Calculations on nickel monoaluminide in R-3, #148 with r2SCAN yield an imaginary part of the interband dielectric function at 3 eV of 15 and an imaginary part of the interband dielectric function at 5 eV of 10.
Calculations on Y₄NiPd intermetallic in C2/c, #15 with r2SCAN yield an imaginary part of the interband dielectric function at 3 eV of 10 and an imaginary part of the interband dielectric function at 5 eV of 5.8.
Calculations on Ag₆Zn₃Al₂ intermetallic in R-3m, #166 with r2SCAN yield an imaginary part of the interband dielectric function at 3 eV of 8.4 and an imaginary part of the interband dielectric function at 5 eV of 3.5.
Calculations on the europium iridium aluminum silicide EuIrAl₄Si₂ in P4/mmm, #123 with r2SCAN yield an imaginary part of the interband dielectric function at 3 eV of 16 and an imaginary part of the interband dielectric function at 5 eV of 9.6.
Calculations on Ca₄Ag₅Au₂ intermetallic in P2/m, #10 with r2SCAN yield an imaginary part of the interband dielectric function at 0.5 eV of 69, an imaginary part of the interband dielectric function at 0.75 eV of 25, an imaginary part of the interband dielectric function at 1 eV of 18, an imaginary part of the interband dielectric function at 1.25 eV of 18, an imaginary part of the interband dielectric function at 1.5 eV of 19 and an imaginary part of the interband dielectric function at 2 eV of 9.9.
With r2SCAN, we obtain for the tantalum nickel silicide TaNiSi in Pnma, #62 an imaginary part of the interband dielectric function at 0.5 eV of 67, an imaginary part of the interband dielectric function at 0.75 eV of 35, an imaginary part of the interband dielectric function at 1 eV of 22, an imaginary part of the interband dielectric function at 1.25 eV of 19, an imaginary part of the interband dielectric function at 1.5 eV of 20 and an imaginary part of the interband dielectric function at 2 eV of 21.
With r2SCAN, we obtain for Ta₂NbW₅ intermetallic in I4/mmm, #139 an imaginary part of the interband dielectric function at 0.5 eV of 52, an imaginary part of the interband dielectric function at 0.75 eV of 32, an imaginary part of the interband dielectric function at 1 eV of 25, an imaginary part of the interband dielectric function at 1.25 eV of 26, an imaginary part of the interband dielectric function at 1.5 eV of 28 and an imaginary part of the interband dielectric function at 2 eV of 18.
Calculations on yttrium platinum borocarbide in I4/mmm, #139 with r2SCAN yield an imaginary part of the interband dielectric function at 0.5 eV of 11, an imaginary part of the interband dielectric function at 0.75 eV of 12, an imaginary part of the interband dielectric function at 1 eV of 8.7, an imaginary part of the interband dielectric function at 1.25 eV of 8.9, an imaginary part of the interband dielectric function at 1.5 eV of 10 and an imaginary part of the interband dielectric function at 2 eV of 9.8.
With r2SCAN, we obtain for Ti₃In intermetallic in Pm-3n, #223 an imaginary part of the interband dielectric function at 3 eV of 12 and an imaginary part of the interband dielectric function at 5 eV of 7.3.
Calculations on Nb₂V₃Mo intermetallic in R-3m, #166 with r2SCAN yield an imaginary part of the interband dielectric function at 0.5 eV of 57, an imaginary part of the interband dielectric function at 0.75 eV of 43, an imaginary part of the interband dielectric function at 1 eV of 40, an imaginary part of the interband dielectric function at 1.25 eV of 44, an imaginary part of the interband dielectric function at 1.5 eV of 47 and an imaginary part of the interband dielectric function at 2 eV of 37.
With r2SCAN, we obtain for MgIn15Sn4 in P4/mmm an imaginary part of the interband dielectric function at 3 eV of 5.6 and an imaginary part of the interband dielectric function at 5 eV of 1.1.
Calculations on Ni₂Cu₆Au intermetallic in R-3m, #166 with r2SCAN yield an imaginary part of the interband dielectric function at 0.5 eV of 56, an imaginary part of the interband dielectric function at 0.75 eV of 45, an imaginary part of the interband dielectric function at 1 eV of 33, an imaginary part of the interband dielectric function at 1.25 eV of 28, an imaginary part of the interband dielectric function at 1.5 eV of 27 and an imaginary part of the interband dielectric function at 2 eV of 21.